Computed values

According to rev-vdW-DF2, AgCN (R3m) (+0.5% (112̄0) biaxial strain) has a mean electron mass of 0.64 electron masses. According to AK13, Bi2Sb2Se3Te3 (R-3m) (R-3m order with 20% unlike pairs) has a mean electron mass of 0.33 electron masses. According to HSE06, Al₃PO₇ (R3m) has a mean electron mass of 0.43 electron masses. According to TASK, C₁₁H₁₂FIN₄O₃ (P1) (remark: doubtful) has a mean electron mass of 2.42 electron masses. According to PBEsol, PbCdF4 (P4/mmm) (at 10 GPa) has a mean electron mass of 0.43 electron masses. At the mBJ level, CsRbI2O6 (Pm) shows a mean electron mass of 0.65 electron masses. According to r²SCAN, KSeO₂F (P2₁/m) (remark: doubtful) has a mean electron mass of 1.06 electron masses. At the EV93 level, NbF₅ (P4/n) (under 6 GPa pressure) shows a mean electron mass of 2.75 electron masses. According to PBEsol, TlNaGeF₆ (F4̄3m) (remark: doubtful) has a mean electron mass of 1.15 electron masses. According to r²SCAN, Al₂MgSe₄ (Ima2) (C2 atomic arrangement) has a mean electron mass of 0.23 electron masses. According to r²SCAN+D3(BJ), PSF3 (Pmn21) (at 8 GPa) has a mean electron mass of 0.72 electron masses. According to PBEsol, Zn₃MgSSe₃ (P3m1) has a mean electron mass of 0.13 electron masses. According to mTASK, CdPb₃SSe₃ (Imm2) (uniaxial strain ε = +2% along [100]) has a mean electron mass of 0.36 electron masses. At the r²SCAN-L level, B7NP6 (I-4m2) shows a mean electron mass of 0.36 electron masses. At the MVS level, Ca₂Sr₂SiGe (Imma) (-3% (001) biaxial strain) shows a mean electron mass of 0.47 electron masses. According to HSE03, Sr₄Ba₂N₃H₃ (C2/m) (+1.5% biaxial (010) strain at constant perpendicular cell length) has a mean electron mass of 0.60 electron masses. According to LDA, NaClF₆ (R3̄) (remark: doubtful) has a mean electron mass of 1.98 electron masses. According to HSE03, C₁₂H₃₂N₂O₉ (C2) has a mean electron mass of 2.98 electron masses. At the HSE06 level, Pt₄Zr₃Sb₄ (I4̄2m) shows a mean electron mass of 0.36 electron masses. According to PBEsol, MgSnO3 (Cmcm) has a mean electron mass of 0.24 electron masses. According to r²SCAN+rVV10, C₁₈H₁₀Cl₂ (P1̄) (remark: doubtful) has a mean electron mass of 4.35 electron masses. At the PBEsol level, Ag3TaSSe3 (R3m) (+2% biaxial strain in the (11-20) plane) shows a mean electron mass of 0.43 electron masses. According to rev-vdW-DF2, PtSnHfSe₆ (R3) (under 1 GPa pressure) (remark: doubtful: the gap is so narrow that the bands may be inverted) has a mean electron mass of 0.95 electron masses. According to PBEsol+D3, Ga2Al4P3Sb3 (P-4m2) (-1.2% biaxial strain in the (001) plane) (remark: doubtful) has a mean electron mass of 0.27 electron masses. At the vdW-DF-cx level, ScAsO₄ (P2₁/c) shows a mean electron mass of 0.50 electron masses. At the optB88-vdW level, GeClI (Pnma) (at the lattice parameters of SnClI) shows a mean electron mass of 0.44 electron masses. At the rev-vdW-DF2 level, ScSiSe₃ (R3̄) shows a mean electron mass of 0.95 electron masses. At the rev-vdW-DF2 level, C₇H₈O₂Te (P1̄) shows a mean electron mass of 2.24 electron masses. According to r²SCAN+D3(BJ), Ga₈Se₅S₃ (P3m1) has a mean electron mass of 0.23 electron masses. According to r²SCAN, wurtzite-stannite Cu2ZnGeS4 (Pmn21) (-1.6% uniaxial strain along [010]) has a mean electron mass of 0.19 electron masses. At the HSE06 level, CaSr₂NP (Imma) shows a mean electron mass of 0.26 electron masses. According to r²SCAN+D3(BJ), C10H12Sb2O4 (P-1) has a mean electron mass of 1.57 electron masses.